Task: estimate the r2SCAN+rVV10 result for triclinic C11H13N5O5 [P1, No. 1].
Answer: N 2p orbital occupancy per atom 3.6 and occupied N 2p band centre relative to the VBM -4.84 eV

Q: What does DFT (r2SCAN) give for tetragonal Ti2SrSb2O [P4/mmm, No. 123]?
A: The O 2p orbital occupancy per atom is 4.9 and the occupied O 2p band centre relative to EF is -6.13 eV.